{"compound": "Cd3Zn5S5Se3", "space_group": "P1", "method": "SOGGA", "calculated largest gap near E_F [eV]": 1.055, "calculated highest occupied to lowest unoccupied eigenvalue gap [eV]": 1.055}